Task: estimate the ωB97M-V/SMD//B3LYP-D4 with no outer waters result for [Ru(H2NSO3)(H2O)5]²⁺ dissolved in water (octahedral, doublet, ligand bound by 1 amide N; ligand, in any protonation state: sulfamate).
Answer: HOMO energy -10.730 eV, LUMO energy (may be a diffuse state) -1.751 eV, continuum solvation energy -1134.9 kJ/mol and dipole moment (about the center of mass) 26.52 D

Q: What does ωB97M-V/SMD//B3LYP-D4 with no outer waters give for PtCl2(OH)4²⁻ (aq) (six-coordinate octahedral, total spin 0)?
A: The HOMO energy is -9.216 eV, the LUMO energy (may be a diffuse state) is 0.305 eV, the continuum solvation energy is -829.4 kJ/mol and the dipole moment (about the center of mass) is 2.41 D.

Task: estimate the ωB97M-V/SMD//B3LYP-D4 with no outer waters result for aqueous-phase [Ti(C4H4O6)(OH)2(H2O)2] (distorted octahedral, singlet, ligand bound by 1 alcohol O and 1 carboxyl O, protonated at alcohol O and carboxyl O; ligand, in any protonation state: L-tartrate).
Answer: HOMO energy -10.084 eV, LUMO energy (may be a diffuse state) 0.461 eV, continuum solvation energy -206.2 kJ/mol and dipole moment 14.17 D

Q: What does ωB97M-V/SMD//B3LYP-D4 with no outer waters give for [In(OH)2(H2O)4]⁺(aq) (six-coordinate octahedral, total spin 0)?
A: The HOMO energy is -10.793 eV, the LUMO energy (may be a diffuse state) is 0.095 eV, the continuum solvation energy is -381.3 kJ/mol and the dipole moment (about the center of mass) is 8.01 D.